Computed values

## amorphous In-Ga-Zn oxide (In:Ga:Zn = 5:1:6), O atom (neighbours Ga at 1.82 Å (which has 4 O), Zn at 1.87 Å (4 O), Zn at 1.95 Å (5 O); 2.42 Å from the defect) at interstitial H (charge 0; as H on metal; nearest metals Zn at 1.6 Å, Zn at 1.8 Å, Zn at 2.4 Å, Zn at 3.2 Å and Zn at 3.3 Å)
HSE06 on r²SCAN geometries results
remark: a learned potential made the glass; the structure isn't a minimum in HSE06; this form is never the stable one in HSE06
s contribution to the local spin moment in the PAW sphere: 0.004 electrons
p-orbital spin population in the atom's PAW sphere: 0.112 electrons

## amorphous InGaZnO4 with a low mass density of 4.75 g cm⁻³, H atom (neighbours In at 2.30 Å (which has 5 O); nearest O at 2.24 and 2.29 Å) with the most spin in its sphere at interstitial H (charge 0; as H on metal; nearest metals In at 2.3 Å, In at 2.5 Å, In at 2.6 Å, Ga at 2.7 Å and In at 2.8 Å)
HSE06 on r²SCAN geometries results
remark: a learned potential made the glass; the structure isn't a minimum in HSE06; this form is never the stable one in HSE06
s contribution to the local spin moment in the PAW sphere: 0.311 electrons

## amorphous Ga-Zn-O with Ga:Zn = 1:2, O atom (neighbours Zn at 1.97 Å (which has 4 O), Zn at 1.98 Å (4 O), Zn at 1.99 Å (5 O), Zn at 2.06 Å (4 O); 2.74 Å from the defect) at an O vacancy (charge +1; the missing O was bonded to 1 Ga and 2 Zn; nearest metals Zn at 1.4 Å, Ga at 1.8 Å, Zn at 3.0 Å, Zn at 3.3 Å and Ga at 3.4 Å)
HSE06 on r²SCAN geometries results
remark: a learned potential made the glass; this form is never the stable one in HSE06
s contribution to the local spin moment in the PAW sphere: 0.005 electrons
p-orbital spin population in the atom's PAW sphere: 0.049 electrons

## amorphous In-Ga-Zn oxide (In:Ga:Zn = 1:2:1), In atom (neighbours O at 2.06, 2.09, 2.17, 2.19 and 2.24 Å; nearest metal Ga at 2.71 Å; 4.98 Å from the defect) at an O vacancy (charge +1; the missing O was bonded to 1 Ga and 3 Zn; nearest metals Zn at 1.8 Å, Zn at 1.8 Å, Zn at 2.1 Å, Ga at 2.7 Å and In at 3.5 Å)
r2SCAN results
remark: a learned potential made the glass; it may ionize in a larger cell; this form is never the stable one in HSE06
s contribution to the local spin moment in the PAW sphere: 0.005 electrons
p-orbital spin population in the atom's PAW sphere: 0.001 electrons
d spin density integrated over the atom's PAW sphere: 0.000 electrons